Computed values

Ga3AlN4 in P3m1, neutral N vacancy (site 2 of 4), 32-atom cell | PBEsol (remark: doubtful) | cell spin magnetic moment 0.188 Bohr magnetons | highest spin moment of any atom 0.009 Bohr magnetons
SmY in P$\bar{6}$m2, hexagonal | r2SCAN | highest spin moment of any atom 6.120 Bohr magnetons
KPb$_2$ in Fd$\bar{3}$m, cubic | WC (remark: doubtful: it includes the strain energy of another functional's geometry) | heat of formation -0.17 eV atom⁻¹
HfZrGe2O8 in I-4, Al substituting for Ge (site 2 of 2), 1 in 4 | PET-OMat-S (machine-learned potential) | ΔE$_{sub}$ -1.44 eV
Li$_2$RuSb$_2$ in Cmcm, orthorhombic | PBEsol | DOS within ~0.2 eV of E$_F$ 0.460 states/eV per atom
gold dioxide, (001)-oriented slab, t ≈ 7 Å, outermost Au atoms replaced with Sb | PBE+D3(BJ) | theoretical band gap E$_g$ 0.00 eV
AlB2-type titanium diboride (11$\bar{2}$0) in P6/mmm, hexagonal, film 10.6 angstroms in thickness | PBE | vacuum work function 4.69 eV [measured: TiB2 (P6/mmm): work function 3.95 eV (Richardson constant 35 A/cm2/K2, thermionic emission)]
Pt$_3$S$_2$Se$_4$ in P3m1, trigonal, neutral S vacancy (site 1 of 2), 36-site supercell | LDA | DOS within ~0.4 eV of E$_F$ 0.267 states/eV per atom